First-principles data

| crystal | symmetry | functional | result |
|---|---|---|---|
| Ti2Ni9Sn | P4/mmm | DFT-r2SCAN | mean Bader charge on titanium atoms 1.46 e; mean Bader charge on nickel atoms -0.39 e; mean Bader charge on tin atoms 0.57 e |
| CsMoH2Cl8 | P-1 | r2SCAN+U+rVV10 | mean Bader charge on cesium atoms 0.89 e; mean Bader charge on molybdenum atoms 2.18 e; mean Bader charge on hydrogen atoms 0.37 e; mean Bader charge on chlorine atoms -0.47 e |
| NaBS2 (sodium metathioborate) | R-3c | DFT-r2SCAN | mean Bader charge on sodium atoms 0.88 e; mean Bader charge on boron atoms 1.78 e; mean Bader charge on sulfur atoms -1.33 e |
| Ba3Pt3Ga | C2/m | DFT-r2SCAN | mean Bader charge on barium atoms 1.23 e; mean Bader charge on platinum atoms -1.33 e; mean Bader charge on gallium atoms 0.31 e |
| Ca2MgAu3 | P-3m1 | DFT-r2SCAN | mean Bader charge on calcium atoms 1.40 e; mean Bader charge on magnesium atoms 1.53 e; mean Bader charge on gold atoms -1.44 e |
| Ta2CoRh5 | Pbam | DFT-r2SCAN | mean Bader charge on tantalum atoms 1.54 e; mean Bader charge on cobalt atoms 0.05 e; mean Bader charge on rhodium atoms -0.63 e |
| Ta2ZnAl | Amm2 | DFT-r2SCAN | mean Bader charge on tantalum atoms 0.33 e; mean Bader charge on zinc atoms -1.01 e; mean Bader charge on aluminum atoms 0.36 e |
| MgNbMoO6 | P42nm | r2SCAN+U | mean Bader charge on magnesium atoms 1.77 e; mean Bader charge on niobium atoms 2.91 e; mean Bader charge on molybdenum atoms 2.70 e; mean Bader charge on oxygen atoms -1.23 e |
| CaCuAl4 | Cmcm | DFT-r2SCAN | mean Bader charge on calcium atoms 1.28 e; mean Bader charge on copper atoms -2.89 e; mean Bader charge on aluminum atoms 0.40 e |
| ScCoC | C2/m | DFT-r2SCAN | mean Bader charge on scandium atoms 1.59 e; mean Bader charge on cobalt atoms -0.10 e; mean Bader charge on carbon atoms -1.50 e |
| ordered Mg0.5Zn0.5Sn | P4/mmm | DFT-r2SCAN | mean Bader charge on magnesium atoms 1.53 e; mean Bader charge on zinc atoms -0.15 e; mean Bader charge on tin atoms -0.69 e |
| C5H6N6S4 | P-1 | r2SCAN+rVV10 | mean Bader charge on carbon atoms 0.51 e; mean Bader charge on hydrogen atoms 0.37 e; mean Bader charge on nitrogen atoms -0.94 e; mean Bader charge on sulfur atoms 0.22 e |
| BaTaS3 | Pnma | DFT-r2SCAN | mean Bader charge on barium atoms 1.54 e; mean Bader charge on tantalum atoms 2.04 e; mean Bader charge on sulfur atoms -1.19 e |
| Na5TlSe4 | P21/m | r2SCAN+rVV10 | mean Bader charge on sodium atoms 0.84 e; mean Bader charge on thallium atoms 0.67 e; mean Bader charge on selenium atoms -1.22 e |
| EuSnBr4 | R-3m | r2SCAN+rVV10 | mean Bader charge on europium atoms 1.53 e; mean Bader charge on tin atoms 1.19 e; mean Bader charge on bromine atoms -0.68 e |
| TmTl3 | Pm-3m | DFT-r2SCAN | mean Bader charge on thulium atoms 1.49 e; mean Bader charge on thallium atoms -0.50 e |
| U3Co2Si7 | Cmmm | DFT-r2SCAN | mean Bader charge on uranium atoms 1.38 e; mean Bader charge on cobalt atoms -0.95 e; mean Bader charge on silicon atoms -0.32 e |
| AgTaF6 (silver hexafluorotantalate) | R-3 | DFT-r2SCAN | mean Bader charge on silver atoms 0.87 e; mean Bader charge on tantalum atoms 3.29 e; mean Bader charge on fluorine atoms -0.69 e |
| TiNb15 | Pm-3m | DFT-r2SCAN | mean Bader charge on titanium atoms 0.90 e; mean Bader charge on niobium atoms -0.06 e |
| Zn2Ga2Bi | I4/mmm | DFT-r2SCAN | mean Bader charge on zinc atoms -0.07 e; mean Bader charge on gallium atoms 0.01 e; mean Bader charge on bismuth atoms 0.11 e |
| Sr2Ag4ZnIn3 | P-4m2 | DFT-r2SCAN | mean Bader charge on strontium atoms 1.42 e; mean Bader charge on silver atoms -0.67 e; mean Bader charge on zinc atoms -0.02 e; mean Bader charge on indium atoms -0.05 e |
| YHf4N6 | Cmcm | DFT-r2SCAN | mean Bader charge on yttrium atoms 2.02 e; mean Bader charge on hafnium atoms 2.29 e; mean Bader charge on nitrogen atoms -1.87 e |
| Y2Fe3B6 | Cmmm | DFT-r2SCAN | mean Bader charge on yttrium atoms 1.78 e; mean Bader charge on iron atoms 0.15 e; mean Bader charge on boron atoms -0.67 e |
| K3Sb2Cl9 | P-3m1 | r2SCAN+rVV10 | mean Bader charge on potassium atoms 0.91 e; mean Bader charge on antimony atoms 1.68 e; mean Bader charge on chlorine atoms -0.68 e |